Simulation summary

compound; case; method; remark; result
hydroxylated (101) surface of α-cristobalite SiO2, 4.9 OH nm⁻², all single silanols; "reaction O-Mo(NMe2)3* → O-Mo(NMe2)(NMeCH2)* + HNMe2 (hydrogen transfer between ligands; following O-H* + Mo(NMe2)4 → O-Mo(NMe2)3* + HNMe2; the grafted Mo is bonded to one O of the surface), lateral cell area of 1.63 nm²"; transition-state theory on rev-vdW-DF2//r²SCAN+rVV10; "not checked against measurements; a spin crossing wasn't calculated"; "log₁₀ of the first-order rate constant for barrier crossing at 100 °C, in s⁻¹ -7.2; log₁₀ of the first-order rate constant for barrier crossing at 200 °C, in s⁻¹ -3.1; log₁₀ of the first-order rate constant for barrier crossing at 300 °C, in s⁻¹ -0.4; log₁₀ of the first-order rate constant for barrier crossing at 400 °C, in s⁻¹ 1.5"
Si(001)-(2×1):H with non-rebonded SB steps; "reaction BCl3(g) + H* → BCl2* + HCl(g) (exchange with a surface group; the two bonds swap partners) at a surface Si atom at a step's edge, lateral cell area of 4.73 nm²"; transition-state theory on rev-vdW-DF2//r²SCAN+rVV10; not checked against measurements; log10 of the rate constant in s⁻¹ from the adsorbed state at 800 °C 3.5
H-covered Si0.5Ge0.5(001)-2×1, strained to the lattice of Si (−2.0%); "reaction Si3H8(g) + H* → SiH3* + Si2H6(g) (exchange with a surface group; the molecule's Si atom gives one of its own H atoms to the leaving group, and takes the surface's) at a surface Si atom, 2.36 nm² cell"; transition-state theory on HSE06-D3(BJ)//r²SCAN+rVV10; "not checked against measurements; a higher saddle may lie on the way; one random arrangement of the alloy"; "log10 of the rate constant in s⁻¹ from the adsorbed state at 800 °C 3.4; log10 of the rate constant in s⁻¹ from the adsorbed state at 1000 °C 4.9"
β-Si3N4(0001) substrate with reactive-site densities of 6.0 NH2/nm² and 6.0 NH/nm²; "reaction N-Si(SiCl3)Cl2* + NH3 → N-Si(SiCl3)Cl(NH2)* + HCl (co-reactant's ligand exchange; following N-H* + Si2Cl6 → N-Si(SiCl3)Cl2* + HCl; the grafted Si is bonded to one NH of the surface; SiCl3 = trichlorosilyl), lateral cell area of 1.50 nm²"; transition-state theory on HSE06-D3(BJ)//r²SCAN+rVV10; "r2SCAN+rVV10 missed its lab check on barriers; the products lie above the transition state; the saddle may be that of another motion"; "log10 of the rate constant in s⁻¹ from the adsorbed state at 300 °C 8.8; log10 of the rate constant in s⁻¹ from the adsorbed state at 400 °C 9.7"
hydroxylated α-Al2O3(0001), with 15.3 bridging OH per nm²; "reaction O-H* + O-GaMe2* → (O)2GaMe* + CH4 (later ligand exchange; following O-H* + GaMe3 → O-GaMe2* + CH4; the grafted Ga is bonded to one O and one OH of the surface), 1.37 nm² cell"; transition-state theory on rev-vdW-DF2//r²SCAN+rVV10; r2SCAN+rVV10 missed its lab check on barriers; "log₁₀ of the first-order rate constant for barrier crossing at 100 °C, in s⁻¹ -1.9; log₁₀ of the first-order rate constant for barrier crossing at 200 °C, in s⁻¹ 1.3; log₁₀ of the first-order rate constant for barrier crossing at 300 °C, in s⁻¹ 3.4; log₁₀ of the first-order rate constant for barrier crossing at 400 °C, in s⁻¹ 4.9"
clean Ga-adatom GaN(0001)-(2×2) surface; "reaction H2O(g) → OH* + H* (dissociative adsorption; OH goes to the Ga rest atom and H to the Ga adatom) at an adatom and the nearest rest atom (bare Ga and bare Ga), lateral cell area of 1.05 nm²"; transition-state theory on r²SCAN+rVV10; this method missed its lab check on barriers; "log10 of the rate constant in s⁻¹ from the adsorbed state at 700 °C 10.1; log10 of the rate constant in s⁻¹ from the adsorbed state at 900 °C 10.6; log10 of the rate constant in s⁻¹ from the adsorbed state at 1100 °C 10.9"
Nb(110) with its terrace covered by 3.3 Cl per nm²; etch step *NbOCl + *Cl → NbOCl2(g) (the Nb is an adatom, and takes Cl from the terrace), A = 1.23 nm² per surface cell; transition-state theory on RPBE//r²SCAN+rVV10; "not checked against measurements; the products lie above the transition state"; "log10 of the barrier-crossing rate constant in s⁻¹ at 25 °C 5.8; log10 of the barrier-crossing rate constant in s⁻¹ at 250 °C 8.9; log10 of the barrier-crossing rate constant in s⁻¹ at 600 °C 10.5"
hydroxylated wz-ZnO(0001) with 5.6 bridging OH per nm²; reaction O-H* + GaEt3 → O-GaEt2* + C2H6 (first ligand exchange), lateral cell area of 1.08 nm²; transition-state theory on r²SCAN+rVV10; "this method missed its lab check on barriers; the polar slab has an unscreened field"; "log10 of the rate constant in s⁻¹ from an intermediate at 100 °C 0.9; log10 of the rate constant in s⁻¹ from an intermediate at 200 °C 3.4; log10 of the rate constant in s⁻¹ from an intermediate at 300 °C 5.0; log10 of the rate constant in s⁻¹ from an intermediate at 400 °C 6.1"
clean InP(110); reaction Be (adatom) + In (top layer) → Be (top layer) + In (adatom) (an adatom's exchange into the top layer), 1.47 nm² cell; transition-state theory on HSE06-D3(BJ)//r²SCAN+rVV10; not checked against measurements; "log₁₀ of the first-order rate constant for barrier crossing at 400 °C, in s⁻¹ 9.7; log₁₀ of the first-order rate constant for barrier crossing at 550 °C, in s⁻¹ 10.2; log₁₀ of the first-order rate constant for barrier crossing at 700 °C, in s⁻¹ 10.6"
GaAs(110), with one OH on each top Ga and one H on each top As; etch step *Ga + *OH + HBr(g) → *Ga-Br + H2O(g) (HBr turning OH into H2O), 1.35 nm² cell; transition-state theory on HSE06-D3(BJ)//r²SCAN+rVV10; "not checked against measurements; a higher saddle may lie on the way; the saddle covers only a later part of the step; the surface is metastable, as it has a lower form"; "log10 of the rate constant of crossing the barrier in s⁻¹ from the start of the path, 25 °C 10.6; log10 of the rate constant of crossing the barrier in s⁻¹ from the start of the path, 250 °C 11.2; log10 of the rate constant of crossing the barrier in s⁻¹ from the start of the path, 600 °C 11.6"
bare monoclinic ZrO2(-111); reaction HfCl4 → HfCl3* + Cl* (dissociative adsorption), 1.33 nm² cell; transition-state theory on RPBE//r²SCAN+rVV10; "r2SCAN+rVV10 missed its lab check on barriers; a lower path may exist"; "log10 of the rate constant in s⁻¹ from the adsorbed state at 100 °C 4.4; log10 of the rate constant in s⁻¹ from the adsorbed state at 200 °C 6.1; log10 of the rate constant in s⁻¹ from the adsorbed state at 300 °C 7.2; log10 of the rate constant in s⁻¹ from the adsorbed state at 400 °C 8.0"
otherwise clean Si(001)-2×1 with one C atom in the nearest like top site not bonded to the site; "reaction BH2* → BH* + H* (decomposition of an adsorbed fragment; the group's H moves to a surface Si atom that is three or more bonds from its site, and its B atom bonds to a surface Si atom that is bonded to its site) at the two atoms of one dimer (Si-BH2 and Si-H), lateral cell area of 2.36 nm²"; transition-state theory on RPBE//r²SCAN+rVV10; "r2SCAN+rVV10 missed its lab check on barriers; the reference surface relaxed to a lower form; the surface rearranged as it relaxed"; "log₁₀ of the first-order rate constant for barrier crossing at 400 °C, in s⁻¹ 4.5; log₁₀ of the first-order rate constant for barrier crossing at 600 °C, in s⁻¹ 6.5; log₁₀ of the first-order rate constant for barrier crossing at 800 °C, in s⁻¹ 7.7; log₁₀ of the first-order rate constant for barrier crossing at 1000 °C, in s⁻¹ 8.6"